Calculated properties

crystal	space group	theory	remark	formation energy [eV/atom]	measured
MoSO₄	Cmmm, no. 65	DFT (PBEsol)	-	-1.05	-
Pb3ZrNb2O9	Cmmm	DFT (LDA)	doubtful: it includes the strain energy of another functional's geometry	-2.42	-
AuCu₅Cl₆	P3m1, no. 156	DFT (PBE)	doubtful: it includes the strain energy of another functional's geometry	-0.30	-
LiSbS₂	I4₁/amd, no. 141	DFT (r2SCAN)	-	-0.77	-
YRe₂SiC	Cmcm, no. 63	PET-OMat-S (machine-learned potential)	-	-0.48	-
AuCd	P63/mmc	DFT (PBE)	-	-0.16	AuCd (phase not stated): formation enthalpy -0.201 eV/atom (298.15 K)
Ti₂NbTa₂C₅	Imm2, no. 44	PET-OMAD-S (machine-learned potential)	-	-0.82	-
Al₃NPAs	P3m1, no. 156	DFT (PBE)	-	-0.49	-